Calculated properties

Task: estimate the r2SCAN result for the (11-20) surface of Al2CS (space group R3m) (3.5 Å film).
Answer: surface energy 0.76 J/m²